We ran SOGGA on W3Co2Al3 (space group No. 189) (+2.4% equibiaxial strain in (11-20), other strain components zero) and found that its electronic DOS in a window of about ±0.2 eV centered on the Fermi energy is 0.718 states/eV per atom, its ΔE vs. the undeformed cell is 23.91 meV per atom and its average in-plane stress (tensile positive) is 10.88 GPa.